Relaxed structures from a DFT study of a free-standing 0.77 nm thick (0001) film of Al3Ir (P63/mmc); 6 atomic layers, both faces Al-terminated and cut 1.32 Å above the next Al/Ir layer

They can include metastable forms, forms that only their symmetry keeps from distorting, and reference structures, such as a clean host or a free molecule. Many lattices were held, and may come from another functional.

A film (6 Al and 2 Ir atoms), relaxed in PBEsol:
8
Lattice="4.2693 0 0 2.1347 3.6973 0 0 0 21.5" pbc="T T F"
Al 2.135 1.232 7.626
Al 0 0 8.67
Ir 4.269 2.465 8.831
Al 2.135 1.232 10.18
Al 4.269 2.465 11.32
Ir 2.135 1.232 12.669
Al 0 0 12.83
Al 4.269 2.465 13.874

A film (6 Al and 2 Ir atoms), relaxed in r2SCAN:
8
Lattice="4.2693 0 0 2.1347 3.6973 0 0 0 21.5" pbc="T T F"
Al 2.135 1.232 7.591
Al 0 0 8.644
Ir 4.269 2.465 8.847
Al 2.135 1.232 10.16
Al 4.269 2.465 11.34
Ir 2.135 1.232 12.653
Al 0 0 12.856
Al 4.269 2.465 13.909
